DD-r²SCAN run on Ga1 N1, oxygen in an interstitial position, ground-state configuration in each charge state (remark: not checked against measurements) finished: trace of the relaxation volume tensor for q = -2, EF at the VBM = 10.6 Å³, trace of the relaxation volume tensor for q = -2, EF at the CBM = -1.5 Å³, change in formation energy per unit tensile biaxial strain in the (001) plane for charge state -2 with the Fermi level at the valence band maximum = -136 meV/%, dE^f/dε under [100] uniaxial tension, charge state -2, EF = EV = -46 meV/%
B3LYP-D4/C-PCM with no outer waters run on [Ni(NCS)(H2O)5]⁺ dissolved in water, octahedral, triplet, ligand bound by 1 N; ligand, in any protonation state: thiocyanate finished: largest harmonic wavenumber = 3825 1/cm
PBEsol ΔSCF on r²SCAN+rVV10 geometries run on hydroxylated α-cristobalite SiO2(101) (single silanols, 4.9 OH/nm²), Mo atom (in ClH3MoO3; bonded to 3 O and Cl, and to 2 O of the surface) of the adsorbed product of the step O-MoCl2(OH)2* + H2O → O-MoCl(OH)3* + HCl (earlier: MoCl5 binds at O-H and loses Cl as HCl, then H2O replaces the grafted group's Cl with OH, releasing HCl (twice)), adsorbate coverage of 0.61 per nm² (remark: its lab check passed, but had no case like this; its calibration, in a metal, may not carry over; the product may have lower forms; about the mean of a spin-split line; functionals disagree widely; less sure for a transition metal in a compound) finished: Mo 3d5/2 XPS binding energy referred to the vacuum level of the surface before adsorption and calibrated to a single measured peak = 237.46 eV
r²SCAN+rVV10 run on borophosphosilicate glass with three B and two P to 14 Si (modelled as Si28B6P4O75), reaction P-O + H2 → P-H + H-O of one molecule with one P-O bond, at one 1.56 Å bond picked as typical, with the attacked P bonded to 4 O, and the leaving O to 1 P and 1 Si at an angle of 143° to the bond, in the product (remark: the glass is a bond-switching model) finished: net Bader charge of the phosphorus atom under attack = 3.50 e, Bader charge on the leaving O atom = -1.51 e, Bader charge on the attacking H atom of the molecule = -0.49 e, atoms-in-molecules (AIM) net charge of the transferred hydrogen = 0.68 e
LAK on r²SCAN geometries run on amorphous In-Ga-Zn oxide (In:Ga:Zn = 2:3:1), O atom (bonded to 1 In, 1 Ga and 1 Zn; 3.90 Å from the defect) at interstitial H (charge -1; as a hydroxyl; nearest metals Zn at 2.5 Å, Ga at 2.5 Å, Ga at 2.6 Å, Ga at 2.8 Å and Ga at 3.2 Å) (remark: such values missed their lab check; a learned potential made the glass; metals trap two of the electrons, and in HSE06 such forms are almost never as stable as charge +1) finished: C_Q(¹⁷O) = -5.01 MHz
HSE06 (partly with r²SCAN force constants) + T-matrix and Boltzmann transport run on 4H-SiC in P63mc, molybdenum in an interstitial position, 4H structure with 1e20 cm⁻³ charge-neutral defects, mean over crystal directions (remark: the same calculation in r2SCAN missed its lab check; from a small supercell, whose images affect the defect strongly) finished: lattice thermal conductivity suppression (1 − κL/κL,0) at 300 K = 68 %, defect-induced thermal resistivity at 300 K = 4.4 m K/kW
r²SCAN+rVV10 run on clean W(110), reaction Mo(PhEt)2 → C16H19Mo* + H* (by C-H scission; Mo(PhEt)2 = bis(ethylbenzene)molybdenum) at a full inhibitor layer of aniline (bound by aniline → C6H6N* + ½ H2; 2.0 per nm²), less one molecule per cell,, simulation cell cross-section 1.48 nm² finished: reacting C-H distance at the transition state = 1.51 angstrom, reacting H-W distance at the transition state = 1.83 angstrom, reacting C-W distance at the transition state = 2.33 angstrom
ωB97X-D3(BJ) run on gaseous AuBr3⁺, doublet, rearranged, cation of: gold tribromide finished: harmonic frequency ω_1 (of 6 modes, lowest first) = 37 1/cm, harmonic frequency ω_2 (of 6 modes, lowest first) = 49 1/cm, harmonic frequency ω_3 (of 6 modes, lowest first) = 82 1/cm, harmonic frequency ω_4 (of 6 modes, lowest first) = 190 1/cm, harmonic frequency ω_5 (of 6 modes, lowest first) = 246 1/cm, harmonic frequency ω_6 (of 6 modes, lowest first) = 337 1/cm
PBEsol + Boltzmann transport run on Al-terminated θ-CuAl2(110) with 8.0 F atoms per nm², deposited at random and annealed, mean of 2 samples, cut with its top layer 1.35 Å above the next (Al) layer, termination variant 1, 163 Å² surface cell (remark: the same calculation in r2SCAN missed its lab check on pure metals) finished: 1 - p (0 for a specular surface) = 0.701, current-direction-averaged slope of film resistivity versus inverse thickness per surface, thick-film limit = 8.75 μΩ cm nm, resistivity increase due to surface scattering times film thickness, per surface, for thick films carrying current along [001] = 7.94 μΩ cm nm, resistivity increase due to surface scattering times film thickness, per surface, for thick films carrying current along [1-10] = 9.55 μΩ cm nm
BEEF-vdW on rev-vdW-DF2 geometries run on clean (10-10) facet of AlN, ordered monolayer of the thiol C18H38S (R-SH → RS* + H*, R = octadecyl, H* on a surface anion), areal density 2.59 nm⁻², 2-molecule supercell (remark: this kind of calculation missed its lab check; such changes were mostly too negative) finished: coating-induced vacuum level shift without band bending = -0.61 eV
PBEsol on r²SCAN geometries run on W_Pd substitutional defect in amorphous Pd80Si20, site-averaged (remark: not checked against measurements; a learned potential made the glass) finished: ΔE_sub, reference: bulk W, bulk Pd = 1.43 eV
r²SCAN+rVV10 run on one Cd atom on free-standing nanoporous graphene with a pore made by removing one carbon hexagon, its 6 rim atoms replaced by O, relaxed adsorption geometry (remark: this method missed its lab check) finished: out-of-plane distance from the centre plane of the sheet = 2.14 angstrom